DFT results

According to HSE06-D3(BJ)//r2SCAN+rVV10, the reaction Ge-H* + MoOCl4 → Ge-Cl* + MoHOCl3 on Si0.5Ge0.5(100) with Si–Ge dimers each carrying OH on the Si and H on the Ge, the OH alternating sides along the row (lateral cell area: 1.22 nm²) (remark: r2SCAN+rVV10 missed its lab check on barriers; an electron probably moves on adsorption; one random arrangement of the alloy) has an ETS − EIS, with the adsorbed state as initial state (IS) of 1.11 eV. According to optB88-vdW//r2SCAN+rVV10, the reaction RuCpEt(CO)2 → Ru(C5H5)Et(CO)* + CO* (RuCpEt(CO)2 = dicarbonyl(cyclopentadienyl)(ethyl)ruthenium) at a full inhibitor layer of butanethiol (bound by BuSH → C4H9S* + ½ H2; 5.6 per nm²) on clean TiN (100) facet (lateral cell area: 1.78 nm²) (remark: not checked against measurements; a structure isn't fully relaxed; from a constrained structure, not a true saddle; its electronic state is in doubt; other bonds change too; the reference layer relaxed to a lower form) has an ETS − EIS, with the adsorbed state as initial state (IS) of 5.69 eV. At the rev-vdW-DF2//r2SCAN+rVV10 level, the reaction Cl* + HfCp(NMe2)3 → NMe2* + Hf(C5H5)Cl(NMe2)2 (HfCp(NMe2)3 = (cyclopentadienyl)tris(dimethylamido)hafnium) on Cl-terminated Si(100)-(2×1), one Cl per surface dimer atom (lateral cell area: 1.18 nm²) (remark: r2SCAN+rVV10 missed its lab check on barriers; a lower path may exist; an electron probably moves on adsorption) shows an ETS − EIS, with the adsorbed state as initial state (IS) of 1.24 eV. At the optB88-vdW//r2SCAN+rVV10 level, the reaction Hf(OtBu)4 → Hf(OtBu)3* + OtBu* (Hf(OtBu)4 = tetrakis(tert-butoxo)hafnium) on bare a-HfO2 (lateral cell area: 1.19 nm²) (remark: r2SCAN+rVV10 missed its lab check on barriers; crowded by its periodic images; one patch of a glass that a learned potential made) shows an ETS − EIS, with the adsorbed state as initial state (IS) of 0.43 eV and an apparent barrier (transition state vs. separated reactants) of -3.24 eV. According to optB88-vdW//r2SCAN+rVV10, the reaction C4H7O* + H2 → C4H8O + H* at a full inhibitor layer of butanoic acid (bound by nPrCOOH → C4H7O* + O* + ½ H2; 3.9 per nm²) on bare Mo(110) (1.54 nm² cell) (remark: r2SCAN+rVV10 missed its lab check on layers' densities and losses; the top comes before the co-reactant splits) has an ETS − EIS, with the adsorbed state as initial state (IS) of 0.25 eV and an apparent barrier (transition state vs. separated reactants) of 0.37 eV. According to HSE06-D3(BJ)//r2SCAN+rVV10, the reaction Ru(chd)(CO)2* + H2 → RuH(chd)(CO)2* + H* (with that H on an atom that held the fragment) on amorphous MoO3 with 4.1 OH per nm² (a model of molybdenum's native oxide), carrying the product of Ru(chd)(CO)3 → Ru(chd)(CO)2* + CO (1.46 nm² cell) (remark: not checked against measurements; a spin crossing wasn't calculated; its electronic state is in doubt; one patch of a glass that a learned potential made; the precursor's own reaction is doubtful) has an ETS − EIS, with the adsorbed state as initial state (IS) of 0.32 eV and an apparent barrier (transition state vs. separated reactants) of 0.22 eV. At the r2SCAN+rVV10 level, the reaction F* + Hf(MeCp)2Me(OMe) → Me* + Hf(MeCp)2F(OMe) (Hf(MeCp)2Me(OMe) = methoxo(methyl)bis(methylcyclopentadienyl)hafnium) on amorphous SiO2 with a surface F density of 4.1 nm⁻² (lateral cell area: 1.45 nm²) (remark: this method missed its lab check on barriers; a lower path may exist; one patch of a glass that a learned potential made; the adsorbed molecule has a nearly broken bond; the slab has a lower form) shows an ETS − EIS, with the adsorbed state as initial state (IS) of 1.25 eV. At the RPBE//r2SCAN+rVV10 level, the reaction Hf(NMe2)4 → C8H23HfN4* + H* (by C-H scission, on the surface's metal atoms; Hf(NMe2)4 = tetrakis(dimethylamido)hafnium) on bare tetragonal W2N(001), β-Mo2N-type (lateral cell area: 1.46 nm²) (remark: r2SCAN+rVV10 missed its lab check on barriers; its electronic state is in doubt; the slab has a lower form) shows an ETS − EIS, with the adsorbed state as initial state (IS) of 0.55 eV and an apparent barrier (transition state vs. separated reactants) of -0.03 eV. According to ωB97M-V//r2SCAN+rVV10, the reaction O-H* + MoO2Cl2 → O-MoO2Cl* + HCl on GaN(0001) with 3/4 ML OH and 1/4 ML H2O on the top-layer Ga atoms (lateral cell area: 1.05 nm²) (remark: r2SCAN+rVV10 missed its lab check on barriers; a lower path may exist; includes a rearrangement of the surface; other bonds change too; the polar slab has an unscreened field; the slab has a lower form) has an ETS − EIS, with the adsorbed state as initial state (IS) of 1.24 eV. According to rev-vdW-DF2//r2SCAN+rVV10, the reaction Ru(cymene)(chd·H)* + H2 → Ru(chd·H)(H2)* + cymene (with the co-reactant's H-H bond parted) on amorphous Ta2O5 with 4.7 OH per nm², functionalized through O-H* + Ru(cymene)(chd) → O-Ru(cymene)(chd·H)*, chd = cyclohexadiene (lateral cell area: 1.27 nm²) (remark: not checked against measurements; a lower path may exist; an approximate top, which may be no true saddle; an unconfirmed saddle; one patch of a glass that a learned potential made; the slab has a lower form) has an ETS − EIS, with the adsorbed state as initial state (IS) of 1.15 eV and an apparent barrier (transition state vs. separated reactants) of 1.03 eV. At the HSE06-D3(BJ)//r2SCAN+rVV10 level, the reaction Ru(acac)2(CO)2 → RuC12H14O6* (in which the surface's Si-N bond parts; Ru(acac)2(CO)2 = bis(acetylacetonato)dicarbonylruthenium) on a-Si3N4 slab terminated by NH2 (4.3 nm⁻²) and NH (4.3 nm⁻²) (lateral cell area: 2.33 nm²) (remark: r2SCAN+rVV10 missed its lab check on barriers; its edge-sharing tetrahedra may be unusually reactive; one patch of a glass that a learned potential made; the slab has a lower form) shows an ETS − EIS, with the adsorbed state as initial state (IS) of 1.39 eV and an apparent barrier (transition state vs. separated reactants) of 0.24 eV. According to optB88-vdW//r2SCAN+rVV10, the reaction C4H9S* → C4H8 + SH* at a full inhibitor layer of butanethiol (bound by BuSH → C4H9S* + ½ H2; 5.7 per nm²) on bare Ir(111) slab (lateral cell area: 1.59 nm²) (remark: r2SCAN+rVV10 missed its lab check on layers' densities and losses; a structure isn't fully relaxed) has a kinetic barrier of 1.56 eV. According to optB88-vdW//r2SCAN+rVV10, the reaction Mo(PhEt)2 → C16H19Mo* + H* (by C-H scission, with the H going to the surface's N; Mo(PhEt)2 = bis(ethylbenzene)molybdenum) on bare cubic TaN(100), distorted (1.54 nm² cell) (remark: r2SCAN+rVV10 missed its lab check on barriers; a higher saddle may lie on the way; a structure isn't fully relaxed; its electronic state is in doubt; the adsorbed molecule has a nearly broken bond; the ideal slab's distortion is peculiar to this cell) has an ETS − EIS, with the adsorbed state as initial state (IS) of 0.71 eV. At the optB88-vdW//r2SCAN+rVV10 level, the reaction Ru(PhEt)(Et-chd) → Ru(PhEt)* + Et-chd (with further changes of bonds; Ru(PhEt)(Et-chd) = (1-ethyl-1,4-cyclohexadiene)(ethylbenzene)ruthenium) on fully OH-covered 4H-SiC(0001) with one OH on each top Si site (lateral cell area: 0.98 nm²) (remark: r2SCAN+rVV10 missed its lab check on barriers; a lower path may exist; crowded by its periodic images; from a constrained structure, not a true saddle; on the hexagonally stacked one of this polytype's two terraces) shows an ETS − EIS, with the adsorbed state as initial state (IS) of 2.62 eV. At the optB88-vdW//r2SCAN+rVV10 level, the reaction Mo(CO)2(NO)* + H2 → Mo(CO)(NO)(H2)* + CO on amorphous TiO2 with 4.1 OH per nm², carrying the product of O-H* + Mo(MeCp)(CO)2(NO) → O-Mo(CO)2(NO)* + MeCpH (lateral cell area: 1.46 nm²) (remark: not checked against measurements; one patch of a glass that a learned potential made) shows an ETS − EIS, with the adsorbed state as initial state (IS) of 2.01 eV, an apparent barrier (transition state vs. separated reactants) of 1.67 eV, a ΔE_rxn (separated reactants → adsorbed products) of 1.28 eV, a reaction energy between isolated reactants and isolated products of 1.42 eV and an E_des of the gaseous product of 0.14 eV. According to r2SCAN+rVV10, the reaction Hf(MeCp)2Me2 → C14H19Hf* + H* (by C-H scission; Hf(MeCp)2Me2 = dimethylbis(methylcyclopentadienyl)hafnium) on bare Ru(0001) (1.57 nm² cell) (remark: this method missed its lab check on barriers; a higher saddle may lie on the way; a lower path may exist; the adsorbed molecule has a nearly broken bond) has an ETS − EIS, with the adsorbed state as initial state (IS) of 0.31 eV. According to r2SCAN+rVV10, the reaction C5H13O2Si* + H2 → C5H14O2Si + H* at a full inhibitor layer of trimethoxy(propyl)silane (bound by Si(nPr)(OMe)3 + H* → SiC5H13O2* + CH4O; 2.0 per nm²) on amorphous WO3 with 4.1 OH per nm² (a model of tungsten's native oxide) (1.46 nm² cell) (remark: this method missed its lab check on layers' densities and losses; one patch of a glass that a learned potential made; the saddle covers only part of the step) has an ETS − EIS, with the adsorbed state as initial state (IS) of 2.45 eV and an apparent barrier (transition state vs. separated reactants) of 2.40 eV. At the RPBE//r2SCAN+rVV10 level, the reaction Mo(NtBu)2(NMe2)2 → C12H29MoN4* + H* (by C-H scission; Mo(NtBu)2(NMe2)2 = bis(tert-butylimido)bis(dimethylamido)molybdenum) on model ruthenium native oxide, disordered RuO2 on Ru(0001), OH density 3.8 per nm² (lateral cell area: 1.57 nm²) (remark: r2SCAN+rVV10 missed its lab check on barriers; includes a change of the surface's moments; its electronic state is in doubt; one patch of a glass that a learned potential made) shows an ETS − EIS, with the adsorbed state as initial state (IS) of 1.48 eV. According to RPBE//r2SCAN+rVV10, the reaction Ru(tmm)(CO)3 → C7H5O3Ru* + H* (by C-H scission, on the surface's metal atoms; Ru(tmm)(CO)3 = tricarbonyl(trimethylenemethane)ruthenium) on W(110) + (2×1)-O(3-fold hollow) at θ = 1/2 (lateral cell area: 1.13 nm²) (remark: r2SCAN+rVV10 missed its lab check on barriers; a bond of the adsorbed molecule is much longer than in the gas; a lower, reacted state exists; a structure isn't fully relaxed; the saddle may be that of another motion) has an ETS − EIS, with the adsorbed state as initial state (IS) of 0.36 eV. According to r2SCAN+rVV10, the reaction Ru(PhEt)(Et-chd) → Ru(Et-chd)* + PhEt* (Ru(PhEt)(Et-chd) = (1-ethyl-1,4-cyclohexadiene)(ethylbenzene)ruthenium) on bare Cu(111) slab (lateral cell area: 1.48 nm²) (remark: this method missed its lab check on barriers; the saddle may be that of another motion) has an ETS − EIS, with the adsorbed state as initial state (IS) of 0.85 eV and an apparent barrier (transition state vs. separated reactants) of -0.44 eV. According to optB88-vdW//r2SCAN+rVV10, the reaction MoO2Cl2 → MoOCl* + O* + Cl* (in which further bonds part too) on bare WC(0001), W termination (lateral cell area: 0.88 nm²) (remark: r2SCAN+rVV10 missed its lab check on barriers; a bond of the adsorbed molecule is much longer than in the gas; a lower path may exist; a lower, reacted state exists; a structure isn't fully relaxed; other bonds change too) has an ETS − EIS, with the adsorbed state as initial state (IS) of 1.00 eV. According to optB88-vdW//r2SCAN+rVV10, the reaction [C2H3O2]* + Hf(NMe2)4 → NMe2* + [C2H3O2]Hf(NMe2)3* (Hf(NMe2)4 = tetrakis(dimethylamido)hafnium) at a full inhibitor layer of acetic acid (bound by AcOH → C2H3O2* + H*; 3.2 per nm²), less one molecule per cell, on bare C54-TiSi2(001) (1.57 nm² cell) (remark: not checked against measurements; an unconfirmed saddle; the slab has a lower form) has an ETS − EIS, with the adsorbed state as initial state (IS) of 1.86 eV. According to optB88-vdW//r2SCAN+rVV10, the reaction MoOF3* + H2 → MoHF3(OH)* on amorphous Al2O3 with 7.2 OH per nm², carrying the product of O-H* + MoOF4 → O-MoOF3* + HF (1.11 nm² cell) (remark: not checked against measurements; a lower path may exist; one patch of a glass that a learned potential made; the slab has a lower form) has an ETS − EIS, with the adsorbed state as initial state (IS) of 2.18 eV and an apparent barrier (transition state vs. separated reactants) of 2.08 eV. At the optB88-vdW//r2SCAN+rVV10 level, the reaction O-H* + Hf(MeCp)2Me(OMe) → O-Hf(MeCp)2Me* + MeOH (Hf(MeCp)2Me(OMe) = methoxo(methyl)bis(methylcyclopentadienyl)hafnium) on amorphous Si2N2O with 1.7 NH2, 3.4 OH and 3.4 NH per nm² (1.18 nm² cell) (remark: r2SCAN+rVV10 missed its lab check on barriers; its edge-sharing tetrahedra may be unusually reactive; one patch of a glass that a learned potential made; the slab has a lower form) shows an ETS − EIS, with the adsorbed state as initial state (IS) of 0.70 eV and an apparent barrier (transition state vs. separated reactants) of -0.68 eV. According to HSE06-D3(BJ)//r2SCAN+rVV10, the reaction O-H* + Ru(dmbd)(CO)3 → O-Ru(CO)3(dmbd·H)* (Ru(dmbd)(CO)3 = tricarbonyl(2,3-dimethylbutadiene)ruthenium) on hydroxyl-covered hexagonal La2O3(0001) (OH coverage 10.0 nm⁻²) (lateral cell area: 1.20 nm²) (remark: r2SCAN+rVV10 missed its lab check on barriers; a lower path may exist; other bonds change too; the slab has a lower form; the surface has many forms, and lower ones may exist) has an ETS − EIS, with the adsorbed state as initial state (IS) of 1.80 eV and an apparent barrier (transition state vs. separated reactants) of 0.77 eV. At the RPBE//r2SCAN+rVV10 level, the reaction Hf(NEtMe)4 → Hf(NEtMe)3* + NEtMe* (Hf(NEtMe)4 = tetrakis(ethylmethylamido)hafnium) on bare Co(0001) (1.47 nm² cell) (remark: r2SCAN+rVV10 missed its lab check on barriers; from a constrained structure, not a true saddle) shows an ETS − EIS, with the adsorbed state as initial state (IS) of -0.09 eV and an apparent barrier (transition state vs. separated reactants) of 1.21 eV. According to rev-vdW-DF2//r2SCAN+rVV10, the reaction O-H* + Ru(dmbd)(CO)3 → O-Ru(CO)3(dmbd·H)* (Ru(dmbd)(CO)3 = tricarbonyl(2,3-dimethylbutadiene)ruthenium) on rutile SnO2(110) terminated by 4.7 terminal and 4.7 bridging OH groups per nm² (lateral cell area: 1.29 nm²) (remark: r2SCAN+rVV10 missed its lab check on barriers; other bonds change too; sensitive to the slab's thickness; the saddle may be that of another motion) has an ETS − EIS, with the adsorbed state as initial state (IS) of 1.16 eV and an apparent barrier (transition state vs. separated reactants) of 0.63 eV.